DFT results

gaseous HfCl2(OMe)2⁻, doublet, anion of: dichlorodimethoxohafnium by ωB97X-D3(BJ) → ∠O–Hf–O 152 degrees